{"compound": "transition state of the gas-phase protolysis InCp + HI → InI + CpH", "system": "singlet path", "method": "ωB97X-D3(BJ)", "breaking In–C bond length [angstrom]": 2.84, "Mayer bond order (MBO) of the In–C bond being broken": 0.84, "breaking H–I bond length [angstrom]": 1.79, "Mayer bond order (MBO) of the H–I bond being broken": 0.64, "length of the developing indium–iodine bond [angstrom]": 3.27, "Mayer bond order (MBO) of the In–I bond being formed": 0.26}
{"compound": "transition state of the gas-phase protolysis InCp + CH3CH2OH → In(CH3CH2O) + CpH", "system": "singlet path", "method": "ωB97X-D3(BJ)", "breaking In–C bond length [angstrom]": 2.85, "Mayer bond order (MBO) of the In–C bond being broken": 0.51, "breaking H–O bond length [angstrom]": 1.33, "Mayer bond order (MBO) of the H–O bond being broken": 0.32, "length of the developing indium–oxygen bond [angstrom]": 2.16, "Mayer bond order (MBO) of the In–O bond being formed": 0.50}
{"compound": "intermediate in the gas-phase exchange of ligands between Ga(C₂H₅)₃ and In(CH₃)₃ to give Ga(C₂H₅)₂(CH₃) and In(C₂H₅)(CH₃)₂", "system": "singlet, with both the old and the new bonds, off the path", "method": "ωB97X-D3(BJ)", "indium–carbon distance for the bond that the reaction forms [angstrom]": 2.49, "In-C MBO (bond formed on reaction)": 0.38}
{"compound": "the reactant complex of the gas-phase ligand exchange In(CH3)3 + SiCl(CH3)3 → In(CH3)2Cl + Si(CH3)4", "system": "singlet", "method": "ωB97X-D3(BJ)", "In–C distance (bond broken in the reaction) [angstrom]": 2.16, "bond order (Mayer) of the In–C bond broken on going from reactants to products": 1.01, "Si–Cl distance (bond broken in the reaction) [angstrom]": 2.11, "bond order (Mayer) of the Si–Cl bond broken on going from reactants to products": 0.95, "indium–chlorine distance for the bond that the reaction forms [angstrom]": 2.86, "In-Cl MBO (bond formed on reaction)": 0.20}